## monoclinic zirconium dioxide, strontium–niobium defect pair (Sr_Zr–Nb_Zr), charge 0, spin 1/2, about C1 symmetry, nucleus: Zr with 7 O at 2.03 to 2.48 Å, 2.04 Å from the atom with the most spin
r2SCAN on HSE06 geometries results
remark: this charge is never the stable one; the isotropic part is numerically unsure by about 3 MHz; the isotropic part lacks core polarization; in a test radical the isotropic part was over 25% off the all-electron value
isotropic ⁹¹Zr hyperfine coupling a: 12.2 MHz